DFT results

trigonal V$_2$N in No. 162, C$_{\mathrm{i}}$ center, under 1 bar each of CH4 and H2, if no compound forms by r2SCAN+rVV10 on rescaled r2SCAN geometries (remark: not checked against measurements; the lowest interstitial has a host atom off its site, which may take a high barrier to reach; in the undisturbed crystal it would dissolve less, bind to vacancies more strongly and perhaps move faster) => common logarithm of the equilibrium C-to-host atom ratio in solid solution at 100 °C -4.8
hexagonal Re in No. 194, C bound to a monovacancy, vacancies in equilibrium, under 1 bar each of CH4 and H2, if no compound forms by r2SCAN+rVV10 on rescaled r2SCAN geometries (remark: not checked against measurements) => common logarithm of the equilibrium C-to-host atom ratio in solid solution at 100 °C -45.1, common logarithm of the equilibrium C-to-host atom ratio in solid solution at 400 °C -22.4, common logarithm of the equilibrium C-to-host atom ratio in solid solution at 800 °C -11.6
NbN in P-6m2, interstitial C, C takes a site of N and pushes that atom out, under 1 bar each of CH4 and H2, if no compound forms by RPBE on rescaled r2SCAN geometries (remark: not checked against measurements) => common logarithm of the equilibrium C-to-host atom ratio in solid solution at 100 °C -74.0, common logarithm of the equilibrium C-to-host atom ratio in solid solution at 400 °C -38.6, common logarithm of the equilibrium C-to-host atom ratio in solid solution at 800 °C -21.9